{"compound": "hexagonal germanium dioxide", "system": "Al-for-Ge substitution paired with a P-for-Ge substitution (Al_Ge–P_Ge), charge +1, spin 1/2, about C1 symmetry, nucleus: O with 1 Ge at 1.83 Å and 1 Al at 1.85 Å, with the most spin", "method": "r²SCAN on HSE06 geometries", "remark": "HSE06, which gave the structure, may spread the hole too far; in a test radical the isotropic part was over 25% off the all-electron value", "¹⁷O Fermi contact term [MHz]": -79.2, "axial component of the ¹⁷O hyperfine tensor, (A∥ − A_iso)/2 [MHz]": -102}